Crystal & Space group & Case & Method & Density of states N(E) averaged over approximately EF ± 0.2 eV [states/eV per atom] \\
\hline
hexagonal ZrPo & P63/mmc, no. 194 & - & DFT-HSE06 & 0.261 \\
Ti3CuAl2 & P2/m & (001) surface, 20.5 Å film & DFT-PBEsol & 1.083 \\
intermetallic Ba3In2Bi4 & - & (010) thin film, ca. 7 Å thick, in the ordered crystal's own setting, outermost In sites occupied by Tl & rMS-RPBEl & 0.303 \\
Mg3La2Pd2 & C2/m & (100) surface, 14.4 Å film & mBEEF & 0.686 \\